compound; method; remark; thermodynamic threshold (T = 0 K) [eV]
gas-phase dissociative ionization e⁻ + CoCp(NH3) → Co(NH3) + Cp⁺ + 2 e⁻; r²SCAN-D4//ωB97X-D3(BJ); "not checked against measurements; a ground state's spin is unsure"; 11.72
the gas-phase ion-pair formation e⁻ + NiCl2(OH2) → NiCl2⁻ + H2O⁺ + e⁻; ωB97M-V//ωB97X-D3(BJ); not checked against measurements; 10.29
reaction MoO₂I₂(g) + e⁻ → MoO₂I(g) + I⁻(g); PBE0-D3(BJ)//ωB97X-D3(BJ); not checked against measurements; -0.04
gas-phase dissociative electron attachment e⁻ + Y(vinyl)Cl2 → YCl2 + C2H3⁻; CCSD(T)//ωB97X-D3(BJ); not checked against measurements; 2.87
gas-phase ion-pair dissociation e⁻ + FeOBr₂ → FeBr₂⁺ + O⁻ + e⁻; B2GP-PLYP-D3(BJ)//ωB97X-D3(BJ); "not checked against measurements; spin-contaminated"; 9.88
the gas-phase dissociative ionization e⁻ + GeHF2 → GeF2 + H⁺ + 2 e⁻; CCSD(T)//ωB97X-D3(BJ); not checked against measurements; 14.60
the gas-phase dissociative ionization e⁻ + Ru(EtCp)Me → Ru(EtCp) + CH3⁺ + 2 e⁻; PBE0-D3(BJ)//ωB97X-D3(BJ); not checked against measurements; 12.93
reaction RuCl₃(g) + e⁻ → RuCl₂(g) + Cl⁻(g); ωB97M-V//ωB97X-D3(BJ); not checked against measurements; -1.29